Computed values

| Crystal | Symmetry | System | Method | Remark | Isotropic hyperfine coupling constant of ⁶⁷Zn [MHz] | ⁶⁷Zn dipolar hyperfine coupling T (A∥ = a_iso + 2T) [MHz] |
|---|---|---|---|---|---|---|
| wurtzite ZnO | P6_3mc | Cu dopant on a Zn site (CuZn), charge 0, spin 1/2, about Cs symmetry, nucleus: Zn with 4 O at 1.97 Å, 3.23 Å from the atom with the most spin | DFT-HSE06 | its structure isn't quite that of the measured centre; the isotropic part lacks core polarization | 0.67 | 0.29 |
| ZnGaInO4 | P2/m | Cr dopant on a Ga site (CrGa), Ga and Zn ordered in rows, charge 0, spin 3/2, about Cs symmetry, nucleus: Zn with 4 O at 1.98 to 2.01 Å, 3.35 Å from the atom with the most spin, mean of 2 alike | DD-PBE0 on HSE06 geometries | the isotropic part lacks core polarization | 2.86 | 0.20 |